Simulation summary

## alpha-quartz SiO2, Cu_i-S_O pair, charge 0, spin 1/2, about C1 symmetry, nucleus: O with 2 Si at 1.62 to 1.63 Å, 4.48 Å from the atom with the most spin
PBEsol on HSE06 geometries results
remark: this charge is never the stable one
a_iso(¹⁷O): -6.86 MHz
uniaxial hyperfine constant b of the oxygen-17 nucleus (A∥ = a + 2b): -2.42 MHz
oxygen-17 quadrupole coupling constant (QCC): -4.69 MHz
spin density integrated over the atom's Voronoi cell: 0.017 electrons

## single adsorbed silver atom on (110)-oriented molybdenum strained 1.5% in biaxial tension
PBEsol results
remark: the same calculation in r2SCAN+rVV10 missed its lab check on metal adatoms
atomic adsorption energy with respect to the isolated atom (negative means binding): -3.038 eV

## nitrogen on the oxygen site near the interface of a-Al2O3 on a-In3GaZn2O8, a-Al2O3 side, 0.2 Å from interface 1, site with 3 Al nearest neighbors
HSE06 results
remark: one site in one model; a metastable level; this method missed its lab check
0/-1 trap level above the valence band edge of amorphous Al2O3: 1.23 eV
CTL (0/-1) depth below the a-Al2O3 CBM: 4.21 eV

## m-HfO2(001) on a-SiO2, O vacancy (charge +2; 4.6 Å into the amorphous SiO2 from the interface; nearest its centre are Si at 1.7 Å, O at 1.9 Å and O at 2.1 Å) in a stack
PBEsol on HSE06 geometries results
remark: atoms' shifts narrowly missed their lab check; one small model of the interface
initial-state Si 2p BE with the defect minus that without it, for one atom 2.5 Å from the defect center: 3.04 eV
initial-state O 1s BE with the defect minus that without it, for one atom 2.9 Å from the defect center: 2.61 eV
initial-state Si 2p BE with the defect minus that without it, for one atom 2.9 Å from the defect center: 1.49 eV
initial-state Si 2p BE with the defect minus that without it, for one atom 3.0 Å from the defect center: 2.24 eV
initial-state O 1s BE with the defect minus that without it, for one atom 3.2 Å from the defect center: 1.19 eV
initial-state Si 2p BE with the defect minus that without it, for one atom 3.2 Å from the defect center: 1.55 eV

## homogeneous gas reaction in which SiHCl3 and SiH4 swap ligands to yield SiH2Cl2 and SiH3Cl
ωB97X-D3(BJ) results
length of the newly formed Si–H bond in the first product: 1.47 Å
Mayer bond order of the new Si-H bond in the first product: 0.94
partial atomic charge (Hirshfeld) on Si in product 1: 0.35 e
d(Si–Cl) of the new bond in the second product: 2.05 Å
Mayer bond order of the new Si-Cl bond in the second product: 1.13
Hirshfeld charge on Si in the second product: 0.34 e

## layered hexagonal (held flat) AlN with Mg on 25% of the cation sites and Zr on 25% of the cation sites, with the dopants filling whole columns along c, fully relaxed Al24Mg12Zr12N48 supercell
PBEsol results
remark: not checked against measurements
cell length a: 3.466 Å
c-axis lattice parameter: 4.423 Å

## adsorbate-free cubic-phase TaN(100) with structural distortion, Si atom (in C3H9Si; bonded to 3 C, and to N of the surface) of reacted SiMe3(OMe) (split into C3H9Si (on N) and CH3O (on Ta)), θ = 0.65 nm⁻²
PBEsol ΔSCF on r2SCAN+rVV10 geometries results
remark: its lab check passed, but had no case like this; the thin slab distorts; the surface is metastable, as it has a lower form; the slab is probably too thin, so it may be 0.4 eV off; other products may be lower
Si 2p3/2 core-level binding energy relative to EF (calibrated against one experimental peak): 101.24 eV

## rearranged form of fluorinated α-Al2O3(1-102), with terminal F and bridging F, after adsorbing 1.6 HF per nm², reaction HF(g) → HF(surface, split or whole), 1.22 nm² supercell
HSE06//r2SCAN+rVV10 results
remark: not checked against measurements; a rebuilt layer, which a real surface needn't reach
ΔEr averaged over coverage from 0 to this value: -1.24 eV
mean ΔE_rxn from 0.8 nm⁻² up to this coverage: -2.39 eV